Computed values

trigonal Ba3Hf2VO9 (space group P-3m1), neutral vacancy on the O sublattice (next to 2 Hf), 30-atom supercell
functional: r2SCAN
average outward displacement of the defect's nearest neighbors: 0.131 angstrom
largest atomic shift in the host crystal: 0.145 angstrom

Zn2SSe (space group Pm), neutral Zn vacancy (site 2 of 6), 24-atom cell
functional: r2SCAN
average outward displacement of the defect's nearest neighbors: -0.023 angstrom
largest atomic shift in the host crystal: 0.090 angstrom

tetragonal Mn4Co5Ni (space group P4/mmm), neutral Ni-on-Mn antisite (14-fold site), 40-atom supercell
functional: r2SCAN
average outward displacement of the defect's nearest neighbors: -0.021 angstrom
largest atomic shift in the host crystal: 0.059 angstrom

La3YGa4 (space group P4/mmm), neutral La vacancy (14-fold site), 32-atom cell
functional: r2SCAN
average outward displacement of the defect's nearest neighbors: -0.129 angstrom
largest atomic shift in the host crystal: 0.532 angstrom

monoclinic GeSi7C7Sn (space group Cm), neutral Ge-on-Si antisite (site 5 of 7), 48-atom supercell
functional: r2SCAN
average outward displacement of the defect's nearest neighbors: 0.072 angstrom
largest atomic shift in the host crystal: 0.080 angstrom

hexagonal Zr10In3Bi3 (space group P-62m), neutral Zr-on-Bi antisite, 32-atom supercell
functional: r2SCAN
average outward displacement of the defect's nearest neighbors: -0.041 angstrom
largest atomic shift in the host crystal: 0.228 angstrom

Heusler NbCo2Al (space group Fm-3m), neutral Al-on-Nb antisite, 32-atom supercell
functional: PBEsol
average outward displacement of the defect's nearest neighbors: -0.007 angstrom
largest atomic shift in the host crystal: 0.018 angstrom

orthorhombic KCNS (space group Pbcm), neutral vacancy on the S sublattice, 32-atom supercell
functional: r2SCAN
average outward displacement of the defect's nearest neighbors: -0.157 angstrom
largest atomic shift in the host crystal: 0.335 angstrom

tetragonal In2CuMnS4 (space group I-42m), neutral vacancy on the S sublattice, 32-atom supercell
functional: r2SCAN
average outward displacement of the defect's nearest neighbors: -0.218 angstrom
largest atomic shift in the host crystal: 0.755 angstrom

tetragonal TaVMo6 (space group P4/mmm), neutral vanadium-on-Mo antisite (site 2 of 3), 32-atom supercell
functional: r2SCAN
average outward displacement of the defect's nearest neighbors: -0.008 angstrom
largest atomic shift in the host crystal: 0.016 angstrom

monoclinic Sc8P3S4 (space group C2/m), neutral vacancy on the S sublattice (site 2 of 3), 30-atom supercell
functional: r2SCAN
average outward displacement of the defect's nearest neighbors: 0.025 angstrom
largest atomic shift in the host crystal: 0.069 angstrom

monoclinic Au5In8Sb2 (space group Cm), neutral vacancy on the In sublattice (site 4 of 8), 45-atom supercell
functional: r2SCAN
remark: doubtful: the result may have an error that comes from the set-up or the analysis
average outward displacement of the defect's nearest neighbors: -0.057 angstrom

ZrPt2S2Te4 (space group P3m1), neutral S vacancy (site 2 of 2), 36-atom cell
functional: r²SCAN+rVV10
average outward displacement of the defect's nearest neighbors: 0.052 angstrom
largest atomic shift in the host crystal: 0.394 angstrom

monoclinic Pb5SnS3Se3 (space group Pm), neutral Sn-on-Pb antisite (site 2 of 5), 24-atom supercell
functional: r2SCAN
average outward displacement of the defect's nearest neighbors: -0.019 angstrom
largest atomic shift in the host crystal: 0.098 angstrom

orthorhombic IrCo4Al5 (space group Cmmm), neutral vacancy on the Al sublattice (next to 4 Co and 4 Ir), 40-atom supercell
functional: PBEsol
average outward displacement of the defect's nearest neighbors: -0.030 angstrom
largest atomic shift in the host crystal: 0.052 angstrom

AuAsS4 (space group P-1), neutral Au-on-S antisite (site 3 of 4), 36-atom cell
functional: r²SCAN+D3(BJ)
average outward displacement of the defect's nearest neighbors: -0.152 angstrom
largest atomic shift in the host crystal: 0.474 angstrom

triclinic CaCO3 (space group P-1), neutral vacancy on the Ca sublattice, 30-atom supercell
functional: r2SCAN
average outward displacement of the defect's nearest neighbors: 0.213 angstrom
largest atomic shift in the host crystal: 0.721 angstrom

orthorhombic Hg3ZnS2Se2 (space group Pmm2), neutral vacancy on the Se sublattice, 32-atom supercell
functional: r2SCAN
average outward displacement of the defect's nearest neighbors: -0.135 angstrom
largest atomic shift in the host crystal: 0.827 angstrom

triclinic K2Sb2SeTe3 (space group P1), neutral vacancy on the Sb sublattice (site 1 of 2), 32-atom supercell
functional: PBEsol
average outward displacement of the defect's nearest neighbors: 0.059 angstrom
largest atomic shift in the host crystal: 1.655 angstrom

Sr2FeNbO6 (space group P21/c), neutral Sr-on-Nb antisite, 40-atom cell
functional: PBEsol
remark: not the ground state
average outward displacement of the defect's nearest neighbors: 0.310 angstrom
largest atomic shift in the host crystal: 0.330 angstrom

hexagonal SrLaPt2P2 (space group P63/mmc), neutral vacancy on the La sublattice, 36-atom supercell
functional: r2SCAN
average outward displacement of the defect's nearest neighbors: -0.019 angstrom
largest atomic shift in the host crystal: 0.139 angstrom

rhombohedral In4GaAl2As7 (space group R3m), neutral vacancy on the As sublattice (site 2 of 7), 42-atom supercell
functional: r2SCAN
average outward displacement of the defect's nearest neighbors: -0.148 angstrom
largest atomic shift in the host crystal: 0.852 angstrom

tetragonal ZrRuPdGa (space group I-4m2), neutral Ru-on-Ga antisite, 32-atom supercell
functional: r2SCAN
average outward displacement of the defect's nearest neighbors: -0.025 angstrom
largest atomic shift in the host crystal: 0.200 angstrom

trigonal MgTa3Fe8 (space group P3m1), neutral vacancy on the Ta sublattice (next to 12 Fe, 3 Mg and 1 Ta), 36-atom supercell
functional: r2SCAN
average outward displacement of the defect's nearest neighbors: -0.004 angstrom
largest atomic shift in the host crystal: 0.167 angstrom